[rev-vdW-DF2] SiO₂(101) (α-cristobalite, 4.9 single silanols/nm²), band of the O-H stretch of OH bonded to Si (one mode per cell) at the reacting site before the step O-SiMe3* + WF6 → O-WF5* + SiMe3F (earlier: SiMe3(NMe2) binds at O-H and loses NMe2 as HNMe2), 1.6 nm² cell (remark: not checked against measurements): I_IR per cell (E ⊥ surface) = 28 km/mol